Relaxed structures from a DFT study of the Se vacancy at the perfect screw dislocation in ZnSe (F-43m)

They can include metastable forms and reference structures, such as a clean host or a free molecule. Learned potentials proposed many of the starting structures, and made any amorphous part.

The defect in the dipole's cell (Se287Zn288), relaxed in r2SCAN:
575
Lattice="21.2817 -19.6264 2.0022 20.5827 19.6264 -2.0039 0 0 16.0278" pbc="T T T"
Zn 30.049 10.238 -0.971
Se 13.777 9.357 -0.825
Zn 13.801 6.897 -0.684
Zn 27.673 7.015 -0.664
Se 27.72 9.453 -0.719
Zn 16.095 10.167 -0.661
Se 16.085 12.622 -0.7
Se 20.751 9.393 -0.556
Zn 23.057 10.234 -0.574
Se 23.057 12.688 -0.557
Zn 18.397 13.446 -0.573
Zn 25.37 13.52 -0.633
Se 18.457 6.096 -0.498
Se 25.391 6.186 -0.483
Zn 20.758 6.941 -0.451
Se 18.377 15.9 -0.47
Zn 20.681 16.741 -0.409
Zn 18.49 3.642 -0.293
Zn 25.422 3.761 -0.251
Se 23.157 2.868 -0.195
Se 20.594 19.19 -0.16
Se 20.992 -0.426 0.124
Zn 16.356 0.351 0.092
Se 14.091 -0.504 0.185
Zn 23.278 0.424 0.167
Se 5.663 2.915 0.289
Se 18.74 -3.722 0.39
Zn 21.036 -2.877 0.361
Se 27.954 -0.372 0.395
Zn 35.864 3.58 0.355
Se 25.685 -3.659 0.474
Zn 14.104 -2.926 0.546
Se 33.488 2.738 0.482
Zn 27.993 -2.867 0.613
Zn 7.934 3.791 0.573
Se 7.961 6.219 0.714
Se 30.383 -6.94 0.82
Zn 30.312 -0.104 0.769
Zn 11.797 -6.164 0.898
Se 11.796 -3.729 0.932
Se 32.683 -3.672 0.895
Zn 31.242 6.906 0.904
Zn 32.703 -6.139 1.004
Se 10.287 9.392 0.964
Se 31.214 9.358 0.984
Se 9.461 -6.939 1.146
Zn 10.307 6.934 1.07
Zn 12.61 10.188 1.148
Zn 34.998 -2.916 1.337
Se 12.686 2.728 1.333
Se 28.908 6.103 1.272
Zn 26.542 10.268 1.301
Se 26.549 12.718 1.349
Zn 14.912 13.433 1.287
Zn 7.101 -2.854 1.408
Se 14.965 6.059 1.356
Se 17.264 9.353 1.361
Se 24.232 9.434 1.427
Zn 19.573 10.189 1.44
Se 19.569 12.645 1.432
Se 4.771 -3.648 1.515
Zn 17.274 6.895 1.481
Zn 24.223 6.987 1.536
Zn 21.878 13.482 1.455
Se 34.959 -0.462 1.566
Zn 14.986 3.59 1.553
Se 21.932 6.133 1.57
Se 21.857 15.937 1.578
Se 19.68 2.829 1.747
Se 6.899 -0.379 1.789
Zn 37.261 0.354 1.803
Se 26.498 2.828 1.804
Zn 21.969 3.684 1.784
Zn 2.295 0.428 1.868
Zn 28.625 3.831 2.003
Se 17.529 -0.468 2.12
Zn 12.796 0.292 2.097
Zn 19.809 0.387 2.097
Se 20.019 -16.803 2.219
Zn 22.312 -15.942 2.226
Se 24.436 -0.413 2.216
Zn 9.008 0.629 2.218
Zn 26.729 0.395 2.349
Se 37.093 2.781 2.29
Zn 4.487 3.735 2.304
Se 22.281 -13.495 2.422
Se 22.199 -3.696 2.386
Zn 17.563 -2.915 2.383
Zn 17.621 -12.738 2.474
Zn 24.582 -12.647 2.494
Zn 19.923 -9.44 2.525
Se 19.916 -6.988 2.515
Zn 22.221 -6.148 2.513
Se 15.27 -3.761 2.541
Zn 24.5 -2.867 2.453
Se 15.298 -13.582 2.581
Se 17.613 -10.285 2.586
Se 24.576 -10.198 2.562
Se 26.881 -6.921 2.635
Zn 15.274 -6.204 2.631
Se 9.149 3.003 2.601
Zn 26.887 -9.372 2.696
Se 29.192 -3.675 2.655
Zn 32.36 3.664 2.741
Zn 12.962 -9.459 2.788
Zn 29.205 -6.138 2.796
Se 31.569 -0.501 2.803
Se 12.956 -7.014 2.869
Zn 31.541 -2.966 2.919
Se 32.404 6.095 2.856
Se 33.873 -6.979 3.044
Zn 10.647 -2.85 2.964
Zn 30.05 10.221 3.032
Se 11.476 6.088 3.121
Zn 8.294 -6.096 3.188
Se 10.775 -0.452 3.237
Zn 11.528 3.627 3.237
Se 13.775 9.354 3.184
Se 36.181 -3.738 3.342
Zn 13.801 6.894 3.324
Zn 27.719 6.983 3.326
Se 27.725 9.424 3.27
Zn 16.093 10.164 3.345
Se 16.084 12.62 3.303
Se 8.301 -3.635 3.355
Zn 23.055 10.234 3.436
Zn 18.396 13.446 3.433
Zn 25.368 13.518 3.374
Zn 3.582 -2.853 3.548
Zn 38.489 -2.916 3.539
Se 30.126 2.818 3.549
Se 18.455 6.093 3.511
Se 25.413 6.152 3.524
Se 20.749 9.391 3.451
Se 23.054 12.688 3.45
Se 18.378 15.9 3.534
Zn 33.839 0.381 3.612
Se 16.197 2.785 3.615
Zn 20.756 6.937 3.563
Zn 20.681 16.743 3.597
Zn 18.491 3.64 3.718
Se 38.424 -0.468 3.788
Se 3.463 -0.401 3.841
Zn 5.724 0.493 3.841
Se 23.114 2.852 3.831
Zn 25.38 3.71 3.816
Se 20.599 19.192 3.844
Zn 40.713 0.388 3.867
Se 20.972 -0.437 4.134
Zn 16.354 0.349 4.1
Se 23.486 -16.759 4.207
Zn 18.821 -15.988 4.241
Se 14.089 -0.507 4.191
Zn 23.257 0.411 4.184
Se 5.666 2.914 4.293
Zn 21.103 -12.692 4.434
Se 18.73 -3.73 4.397
Zn 21.026 -2.886 4.371
Se 27.931 -0.402 4.384
Zn 35.917 3.591 4.359
Se 18.795 -13.54 4.457
Se 25.757 -13.45 4.498
Se 21.094 -10.241 4.524
Se 23.395 -6.947 4.528
Zn 18.747 -6.18 4.517
Se 25.687 -3.665 4.48
Se 33.622 2.711 4.545
Zn 14.16 -12.736 4.63
Zn 16.447 -9.466 4.605
Zn 23.401 -9.399 4.559
Se 16.441 -7.019 4.624
Zn 25.705 -6.12 4.618
Zn 14.101 -2.93 4.553
Zn 28.005 -2.871 4.621
Zn 30.213 0.419 4.56
Zn 7.936 3.789 4.58
Zn 28.061 -12.616 4.7
Se 28.062 -10.172 4.719
Se 7.962 6.217 4.722
Se 14.129 -10.288 4.762
Se 30.381 -6.955 4.832
Zn 30.395 -9.412 4.939
Zn 11.793 -6.172 4.904
Se 11.794 -3.736 4.938
Zn 31.211 6.945 4.911
Zn 32.712 -6.19 5.036
Se 32.714 -3.737 4.956
Se 10.287 9.387 4.975
Se 31.216 9.392 5.003
Se 9.459 -6.952 5.148
Zn 10.307 6.931 5.078
Zn 12.613 10.175 5.165
Zn 35.026 -2.946 5.348
Se 12.687 2.727 5.341
Se 28.902 6.151 5.308
Zn 26.551 10.252 5.296
Se 26.552 12.708 5.348
Zn 14.92 13.418 5.299
Zn 7.099 -2.855 5.414
Se 14.964 6.059 5.365
Se 17.263 9.354 5.369
Se 24.237 9.428 5.429
Zn 19.572 10.19 5.447
Se 19.567 12.646 5.44
Se 4.769 -3.65 5.522
Zn 17.274 6.895 5.49
Zn 24.241 6.978 5.528
Zn 21.875 13.485 5.463
Se 34.993 -0.503 5.602
Zn 14.987 3.59 5.562
Zn 28.917 3.707 5.581
Se 21.94 6.133 5.578
Se 21.854 15.94 5.586
Se 6.897 -0.379 5.797
Zn 37.277 0.351 5.821
Se 19.675 2.829 5.764
Se 26.622 2.88 5.797
Zn 21.961 3.684 5.814
Zn 2.299 0.431 5.873
Se 17.525 -0.469 6.129
Zn 12.798 0.291 6.105
Zn 19.804 0.387 6.109
Se 20.013 -16.799 6.211
Zn 22.308 -15.94 6.226
Se 24.446 -0.4 6.218
Zn 9.008 0.628 6.226
Zn 26.732 0.453 6.317
Se 37.135 2.778 6.299
Zn 4.492 3.739 6.307
Se 22.28 -13.493 6.426
Se 22.205 -3.69 6.391
Zn 17.562 -2.915 6.392
Zn 17.627 -12.732 6.486
Zn 24.582 -12.644 6.5
Zn 19.924 -9.436 6.533
Se 19.918 -6.984 6.521
Zn 22.223 -6.143 6.52
Se 15.269 -3.759 6.549
Zn 24.507 -2.854 6.454
Se 15.315 -13.578 6.595
Se 17.615 -10.28 6.593
Se 24.578 -10.195 6.569
Se 26.887 -6.914 6.641
Zn 15.275 -6.201 6.638
Se 9.148 3.002 6.61
Zn 26.889 -9.366 6.703
Se 29.2 -3.659 6.658
Se 31.534 -0.389 6.652
Zn 32.395 3.647 6.741
Zn 12.965 -9.452 6.797
Zn 29.212 -6.121 6.802
Se 32.406 6.093 6.844
Se 12.959 -7.007 6.878
Zn 31.521 -2.848 6.881
Zn 10.647 -2.852 6.968
Zn 30.043 10.244 7.04
Se 33.881 -6.996 7.073
Se 11.476 6.088 7.13
Zn 8.293 -6.098 7.189
Se 10.777 -0.453 7.242
Zn 11.527 3.628 7.245
Se 13.777 9.354 7.201
Zn 13.8 6.894 7.335
Zn 27.723 6.992 7.326
Se 27.724 9.441 7.28
Se 16.086 12.618 7.321
Se 36.195 -3.757 7.36
Se 8.302 -3.636 7.359
Zn 16.096 10.163 7.356
Zn 23.06 10.232 7.435
Zn 18.397 13.445 7.444
Zn 25.369 13.522 7.369
Zn 38.497 -2.924 7.55
Se 18.459 6.096 7.519
Se 25.421 6.165 7.531
Se 20.752 9.393 7.457
Se 23.057 12.687 7.453
Zn 3.579 -2.848 7.554
Zn 33.762 0.365 7.592
Se 16.198 2.787 7.625
Se 30.131 2.879 7.565
Zn 20.763 6.94 7.566
Se 18.377 15.899 7.55
Zn 20.68 16.744 7.609
Zn 18.491 3.642 7.733
Se 38.444 -0.476 7.8
Se 3.46 -0.396 7.85
Zn 5.721 0.497 7.849
Se 23.168 2.868 7.832
Zn 25.457 3.721 7.785
Zn 40.728 0.387 7.876
Se 20.596 19.193 7.862
Se 20.982 -0.428 8.14
Zn 16.357 0.352 8.111
Se 23.491 -16.755 8.205
Zn 18.848 -15.984 8.249
Se 14.091 -0.503 8.2
Zn 23.267 0.426 8.182
Se 5.663 2.918 8.301
Zn 35.949 3.599 8.35
Zn 21.113 -12.685 8.441
Se 18.736 -3.724 8.404
Zn 21.033 -2.878 8.375
Se 27.95 -0.373 8.361
Se 18.81 -13.536 8.463
Se 25.76 -13.445 8.503
Se 21.1 -10.234 8.53
Se 23.402 -6.939 8.534
Zn 18.751 -6.174 8.524
Se 25.697 -3.651 8.482
Zn 30.229 0.495 8.453
Zn 14.156 -12.734 8.633
Zn 16.452 -9.462 8.612
Zn 23.407 -9.391 8.565
Se 16.445 -7.014 8.63
Zn 25.711 -6.108 8.621
Zn 14.104 -2.925 8.561
Zn 28.011 -2.838 8.615
Se 33.658 2.719 8.552
Zn 7.934 3.794 8.587
Zn 28.063 -12.609 8.706
Se 28.066 -10.165 8.726
Se 7.962 6.223 8.728
Se 14.134 -10.284 8.769
Se 30.384 -6.943 8.837
Zn 30.399 -9.401 8.945
Zn 11.797 -6.163 8.911
Se 11.797 -3.727 8.946
Se 32.696 -3.685 8.931
Zn 31.22 6.963 8.883
Zn 32.704 -6.144 9.033
Se 10.288 9.397 8.981
Se 31.222 9.409 9.004
Zn 10.307 6.939 9.084
Se 9.46 -6.933 9.157
Zn 12.609 10.198 9.17
Zn 35.019 -2.944 9.346
Se 12.686 2.73 9.348
Se 28.909 6.191 9.323
Zn 26.543 10.283 9.287
Zn 14.915 13.431 9.308
Zn 7.101 -2.852 9.418
Se 14.966 6.06 9.373
Se 17.267 9.355 9.378
Se 24.238 9.434 9.434
Se 19.572 12.646 9.448
Se 26.55 12.732 9.352
Se 4.77 -3.646 9.524
Zn 28.941 3.749 9.538
Zn 17.275 6.898 9.496
Zn 24.244 6.982 9.526
Zn 19.576 10.191 9.453
Zn 21.881 13.484 9.467
Se 34.997 -0.5 9.571
Zn 14.985 3.591 9.57
Se 21.945 6.137 9.584
Se 21.858 15.939 9.593
Se 6.898 -0.375 9.802
Zn 37.283 0.345 9.819
Se 19.698 2.836 9.77
Se 26.654 2.9 9.811
Zn 21.992 3.688 9.807
Zn 2.296 0.433 9.886
Se 17.537 -0.462 10.137
Zn 12.798 0.296 10.112
Zn 19.819 0.394 10.118
Se 20.045 -16.798 10.213
Zn 22.333 -15.934 10.231
Se 24.46 -0.388 10.219
Zn 9.007 0.633 10.233
Zn 26.746 0.467 10.288
Se 37.189 2.781 10.275
Zn 4.49 3.741 10.319
Se 22.291 -13.487 10.433
Se 22.213 -3.681 10.397
Zn 17.57 -2.908 10.398
Zn 17.641 -12.725 10.488
Zn 24.591 -12.637 10.507
Zn 19.932 -9.429 10.538
Se 19.925 -6.977 10.528
Zn 22.23 -6.134 10.525
Zn 24.516 -2.843 10.454
Se 15.33 -13.571 10.594
Se 17.624 -10.273 10.599
Se 24.584 -10.187 10.575
Se 26.891 -6.904 10.647
Zn 15.281 -6.193 10.644
Se 15.276 -3.751 10.556
Se 9.147 3.007 10.615
Zn 32.448 3.69 10.647
Zn 26.894 -9.356 10.708
Se 29.203 -3.642 10.656
Se 31.525 -0.349 10.651
Zn 12.972 -9.441 10.798
Zn 29.214 -6.105 10.804
Se 32.425 6.122 10.822
Se 12.964 -6.997 10.884
Zn 31.518 -2.811 10.871
Zn 10.649 -2.843 10.976
Zn 30.053 10.26 11.039
Se 33.87 -6.967 11.075
Se 11.476 6.092 11.135
Zn 8.294 -6.084 11.197
Se 13.778 9.359 11.2
Se 10.776 -0.445 11.251
Zn 11.526 3.631 11.251
Zn 13.801 6.899 11.338
Zn 27.704 7.072 11.294
Se 27.718 9.499 11.28
Se 16.087 12.623 11.325
Se 36.18 -3.743 11.372
Se 8.303 -3.624 11.366
Zn 16.096 10.168 11.362
Zn 23.061 10.238 11.439
Zn 18.399 13.446 11.449
Zn 25.373 13.521 11.384
Se 18.458 6.098 11.523
Se 25.429 6.177 11.538
Se 20.754 9.395 11.463
Se 23.059 12.69 11.461
Zn 3.583 -2.851 11.561
Zn 38.487 -2.92 11.561
Zn 33.774 0.286 11.568
Se 16.201 2.789 11.629
Se 30.182 2.902 11.578
Zn 20.76 6.943 11.567
Se 18.377 15.9 11.555
Zn 20.681 16.742 11.614
Zn 18.494 3.644 11.729
Se 38.421 -0.472 11.818
Se 23.186 2.873 11.844
Zn 25.467 3.729 11.787
Se 3.463 -0.399 11.857
Zn 40.71 0.389 11.89
Zn 5.723 0.496 11.855
Se 20.595 19.191 11.865
Se 21.003 -0.419 12.15
Zn 16.359 0.355 12.115
Se 23.489 -16.753 12.223
Zn 18.893 -15.976 12.246
Se 14.093 -0.499 12.206
Zn 23.294 0.429 12.193
Se 27.947 -0.373 12.349
Se 5.663 2.917 12.31
Zn 36.063 3.621 12.312
Zn 21.123 -12.678 12.448
Se 18.745 -3.717 12.411
Zn 21.042 -2.871 12.382
Se 33.77 2.727 12.409
Se 18.821 -13.529 12.469
Se 25.761 -13.442 12.512
Se 21.107 -10.228 12.537
Se 23.405 -6.933 12.541
Zn 18.759 -6.167 12.53
Se 25.698 -3.645 12.488
Zn 30.204 0.518 12.452
Zn 14.184 -12.718 12.627
Zn 16.462 -9.452 12.616
Zn 23.413 -9.386 12.572
Se 16.453 -7.005 12.636
Zn 25.714 -6.102 12.628
Zn 14.108 -2.92 12.567
Zn 28.013 -2.843 12.617
Zn 7.934 3.795 12.594
Zn 28.064 -12.605 12.713
Se 28.068 -10.16 12.732
Se 7.962 6.223 12.735
Se 14.144 -10.27 12.771
Se 30.382 -6.93 12.844
Zn 11.802 -6.154 12.915
Se 32.679 -3.648 12.938
Zn 31.272 6.993 12.852
Zn 30.399 -9.391 12.951
Zn 32.697 -6.119 13.04
Se 11.8 -3.72 12.952
Se 10.288 9.397 12.985
Se 31.231 9.427 13.007
Zn 28.734 3.985 13.123
Zn 10.307 6.938 13.09
Se 9.464 -6.919 13.163
Zn 12.61 10.195 13.17
Se 28.911 6.331 13.313
Zn 26.546 10.275 13.319
Zn 14.915 13.436 13.312
Zn 7.102 -2.851 13.428
Zn 35.008 -2.93 13.364
Se 12.686 2.73 13.354
Se 14.966 6.061 13.377
Se 17.266 9.356 13.383
Se 24.236 9.441 13.443
Se 26.551 12.725 13.369
Se 4.772 -3.647 13.534
Zn 17.275 6.898 13.502
Zn 24.229 6.996 13.519
Zn 19.576 10.191 13.459
Se 19.571 12.646 13.455
Zn 21.88 13.483 13.475
Se 34.945 -0.482 13.607
Zn 14.986 3.592 13.573
Se 21.938 6.139 13.586
Se 21.858 15.937 13.599
Se 6.898 -0.376 13.81
Zn 37.244 0.359 13.831
Se 19.688 2.835 13.769
Zn 21.975 3.691 13.803
Zn 2.295 0.43 13.891
Se 26.709 2.915 13.851
Se 17.536 -0.462 14.142
Zn 12.797 0.295 14.118
Zn 19.817 0.393 14.119
Se 20.026 -16.797 14.242
Zn 22.319 -15.937 14.248
Se 24.496 -0.372 14.24
Zn 9.008 0.632 14.238
Zn 26.799 0.454 14.298
Se 37.118 2.785 14.333
Zn 4.489 3.738 14.326
Se 22.287 -13.489 14.443
Se 22.221 -3.674 14.405
Zn 17.571 -2.908 14.404
Zn 32.967 3.785 14.443
Zn 17.654 -12.713 14.494
Zn 24.588 -12.639 14.515
Zn 19.938 -9.423 14.545
Se 19.929 -6.972 14.535
Zn 22.234 -6.129 14.532
Zn 24.523 -2.835 14.464
Se 15.342 -13.557 14.597
Se 17.629 -10.264 14.605
Se 24.584 -10.188 14.583
Zn 15.286 -6.19 14.65
Se 15.277 -3.749 14.562
Se 9.148 3.006 14.622
Zn 26.895 -9.356 14.716
Se 26.893 -6.902 14.654
Se 29.198 -3.627 14.67
Se 31.454 -0.238 14.719
Zn 12.982 -9.428 14.799
Zn 29.217 -6.099 14.815
Se 32.403 6.096 14.811
Se 12.968 -6.988 14.889
Zn 31.508 -2.763 14.872
Zn 10.649 -2.845 14.984
Se 33.874 -6.972 15.066
Se 11.476 6.09 15.141
Zn 8.296 -6.089 15.209
Se 10.776 -0.447 15.259
Zn 11.527 3.63 15.258
Se 36.178 -3.737 15.377
Se 8.303 -3.629 15.376
Zn 3.583 -2.852 15.569
Zn 38.487 -2.918 15.563
Zn 33.735 0.381 15.605
Se 16.198 2.787 15.634
Se 38.418 -0.47 15.811
Se 3.462 -0.4 15.863
Zn 40.709 0.385 15.891
Zn 5.723 0.494 15.863
Se 23.487 -16.757 16.231
Zn 18.842 -15.987 16.278
Se 18.806 -13.537 16.48
Se 25.759 -13.446 16.52
Zn 21.112 -12.687 16.457
Se 21.099 -10.236 16.545
Se 23.399 -6.942 16.548
Zn 18.755 -6.172 16.537
Zn 14.175 -12.706 16.635
Zn 16.461 -9.456 16.625
Zn 23.407 -9.395 16.579
Se 16.448 -7.01 16.644
Zn 25.709 -6.118 16.636
Zn 28.062 -12.61 16.721
Se 28.065 -10.165 16.739
Se 14.138 -10.27 16.777
Zn 30.398 -9.4 16.957
